First-principles data

In in place of Ge or Si at the interface of SiO2 on Si0.5Ge0.5(001), 1.62×10¹⁴ per cm² | DFT-r2SCAN (remark: an idealized interface; this method failed its lab check) | segregation energy (from the interior of Si0.5Ge0.5): -0.19 eV
Al- or Ga-site Sn at the AlN-on-GaN(0001) interface, 2.85×10¹⁴ per cm² | DFT-HSE06 | segregation energy (from the interior of GaN): 0.12 eV | segregation energy (from the interior of AlN): -0.28 eV | partition energy (inside AlN less inside GaN): 0.40 eV
Pt(001)/GaN(0001) interface with Zn on the Ga site, 1.42×10¹⁴ per cm² | DFT-r2SCAN (remark: the reference site may not be converged; a lone dopant may differ; an idealized interface; this method failed its lab check on Si and Ge) | segregation energy (from the interior of GaN): -0.76 eV
Sb in place of Si at the interface of SiO2 on Si(110), abrupt model, 1.59×10¹⁴ per cm² | DFT-HSE06 (remark: a nearly equal site gives another shift; an idealized interface; this method failed its lab check) | segregation energy (from the interior of Si): 0.01 eV
substitutional Mo on the Co site at the CoSi2(110)/Si(110) interface, 0.8×10¹⁴ per cm² | DFT-r2SCAN (remark: another sort of site lies lower; the contact is strongly strained; an idealized interface; this method failed its lab check) | segregation energy (from the interior of CoSi2): -0.28 eV
S impurity on a mixed (Ge,Si) site at the interface between CoSi2(001) and Si0.5Ge0.5(001), 1.62×10¹⁴ per cm² | DFT-HSE06 (remark: another sort of site lies lower; a nearly equal site gives another shift; the contact is strongly strained; a lone dopant may differ; an idealized interface; the same calculation in r2SCAN failed its lab check) | segregation energy (from the interior of Si0.5Ge0.5): -1.68 eV | segregation energy (from the interior of CoSi2): -0.69 eV | partition energy (inside CoSi2 less inside Si0.5Ge0.5): -1.00 eV
La_Ni substitutional defect at the NiSi0.5Ge0.5(10-1)/Si0.5Ge0.5(111) heterointerface, 1.88×10¹⁴ per cm² | DFT-r2SCAN (remark: another sort of site lies lower; a lone dopant may differ; an idealized interface; this method failed its lab check) | segregation energy (from the interior of NiSi0.5Ge0.5): -3.36 eV | shift of the electron barrier (doped less clean): 0.02 eV
Be_Al, Be_Ga or Be_In at the In0.5Al0.5P/In0.5Ga0.5P(001) interface, 0.78×10¹⁴ per cm² | DFT-r2SCAN | segregation energy (from the interior of In0.5Ga0.5P): 0.03 eV | segregation energy (from the interior of In0.5Al0.5P): -0.19 eV
O as an interstitial at the interface of Si0.5Ge0.5 on Si(110), 1.19×10¹⁴ per cm² | DFT-r2SCAN (remark: the alloy is an ordered stand-in) | segregation energy (from the interior of Si): -0.19 eV | segregation energy (from the interior of Si0.5Ge0.5): 0.02 eV | partition energy (inside Si0.5Ge0.5 less inside Si): -0.21 eV | shift of the band offsets (Si0.5Ge0.5 less Si): 0.00 eV
Sb in place of Ge or Si at the interface of Si0.75Ge0.25 on Si(001), 1.69×10¹⁴ per cm² | DFT-r2SCAN (remark: the alloy is an ordered stand-in) | segregation energy (from the interior of Si): -0.02 eV | segregation energy (from the interior of Si0.75Ge0.25): 0.01 eV | partition energy (inside Si0.75Ge0.25 less inside Si): -0.03 eV
GaAs/Ge(001) heterojunction with Si replacing an interfacial Ge atom, 0.78×10¹⁴ per cm² | DFT-r2SCAN | segregation energy (from the interior of Ge): -0.07 eV | shift of the band offsets (GaAs less Ge): -0.02 eV
interfacial In_Si in the abrupt model of SiO2 on Si(001), 1.69×10¹⁴ per cm² | DFT-r2SCAN (remark: an idealized interface; this method failed its lab check) | segregation energy (from the interior of Si): -0.10 eV
AlN/GaN(0001) heterojunction with an interfacial O_N defect, 0.71×10¹⁴ per cm² | DFT-r2SCAN | segregation energy (from the interior of GaN): 0.26 eV | segregation energy (from the interior of AlN): 0.02 eV
Cu in an interfacial interstitial site of the Si0.5Ge0.5/Ge(001) heterostructure, 1.55×10¹⁴ per cm² | DFT-HSE06 (remark: another sort of site lies lower; the alloy is an ordered stand-in) | segregation energy (from the interior of Ge): -0.27 eV | segregation energy (from the interior of Si0.5Ge0.5): 0.02 eV | partition energy (inside Si0.5Ge0.5 less inside Ge): -0.29 eV
C_(Ge,Si) at the NiSi0.5Ge0.5(10-1)/Si0.5Ge0.5(111) interface, 1.88×10¹⁴ per cm² | DFT-HSE06 (remark: another sort of site lies lower; a nearly equal site gives another shift; this method puts another site lower; an idealized interface; the same calculation in r2SCAN failed its lab check) | segregation energy (from the interior of Si0.5Ge0.5): -0.34 eV | segregation energy (from the interior of NiSi0.5Ge0.5): -1.81 eV | partition energy (inside NiSi0.5Ge0.5 less inside Si0.5Ge0.5): 1.47 eV | shift of the electron barrier (doped less clean): 0.20 eV
Ge in place of Si at the interface of Er3Si5(0001) on Si(111), 1.3×10¹⁴ per cm² | DFT-HSE06 (remark: an idealized interface; the same calculation in r2SCAN failed its lab check) | segregation energy (from the interior of Si): -0.14 eV | segregation energy (from the interior of Er3Si5): 0.00 eV | partition energy (inside Er3Si5 less inside Si): -0.14 eV
substitutional Ni on the Ti site at the C49-TiSi2(131)/Si(111) interface, 1.3×10¹⁴ per cm² | DFT-r2SCAN (remark: another sort of site lies lower; a nearly equal site gives another shift; an idealized interface; this method failed its lab check) | segregation energy (from the interior of C49-TiSi2): -1.31 eV | shift of the electron barrier (doped less clean): 0.00 eV
N in place of Si at the interface of NiSi(101) on Si(111), 0.97×10¹⁴ per cm² | DFT-r2SCAN (remark: another sort of site lies lower; an idealized interface; this method failed its lab check) | segregation energy (from the interior of Si): -2.35 eV | segregation energy (from the interior of NiSi): -3.93 eV | shift of the electron barrier (doped less clean): 0.11 eV
Ge in place of Si at the interface of NiSi(001) on Si(001), 1.12×10¹⁴ per cm² | DFT-HSE06 (remark: the contact is strongly strained; an idealized interface; the same calculation in r2SCAN failed its lab check) | segregation energy (from the interior of Si): -0.08 eV | segregation energy (from the interior of NiSi): -0.46 eV | partition energy (inside NiSi less inside Si): 0.38 eV
oxygen on an interstitial interface site of a NiSi(001) film on Si(001), 1.12×10¹⁴ per cm² | DFT-HSE06 (remark: another sort of site lies lower; the contact is strongly strained; an idealized interface; the same calculation in r2SCAN failed its lab check) | segregation energy (from the interior of Si): -0.92 eV | segregation energy (from the interior of NiSi): -3.09 eV | partition energy (inside NiSi less inside Si): 2.17 eV
S in place of Si at the interface of CoSi2(001) on Si(001), sevenfold, 0.84×10¹⁴ per cm² | DFT-r2SCAN (remark: another sort of site lies lower; the contact is strongly strained; an idealized interface; this method failed its lab check) | segregation energy (from the interior of Si): -1.21 eV | segregation energy (from the interior of CoSi2): -0.51 eV
Ge- or Si-site Hf at the SiO2-on-Si0.75Ge0.25(001) interface, 0.83×10¹⁴ per cm² | DFT-r2SCAN (remark: an idealized interface; this method failed its lab check) | segregation energy (from the interior of Si0.75Ge0.25): -3.36 eV | potential step from the dopant (rise of SiO2's bands against Si0.75Ge0.25's): 0.04 eV
Be in place of Ga or In at the interface of In0.5Ga0.5As on InP(001), 0.72×10¹⁴ per cm² | DFT-r2SCAN | segregation energy (from the interior of InP): -0.17 eV | segregation energy (from the interior of In0.5Ga0.5As): 0.00 eV
substitutional B on Ge or Si sites at the Si/Si0.75Ge0.25(001) heterointerface, 0.83×10¹⁴ per cm² | DFT-r2SCAN (remark: the alloy is an ordered stand-in) | segregation energy (from the interior of Si0.75Ge0.25): 0.01 eV | segregation energy (from the interior of Si): -0.07 eV